Q: What does LDA give for Zr$_{4}$MgN$_{5}$ (I4/m, #87)?
A: The magnetic moment is 0.0 μB per atom.

Q: What does HSE06 give for CaSiTeO$_{6}$ (P312, #149)?
A: The magnetic moment is 0.0 μB per atom.